Computed values

formula	system	method	remark	ε(+1/0) − E_VBM, Si [eV]	ε(0/-1) − E_VBM, Si [eV]
interstitial H near the interface of SiO2 on Si(110)	3.4 Å into the Si from interface 2, bonded to 2 Si at charge +1, bonded to 1 Si at charge -1	HISS	one site in one model; a metastable level in HSE06; its depth differs with its charge; the same calculation in HSE06 missed its lab check	1.16	1.18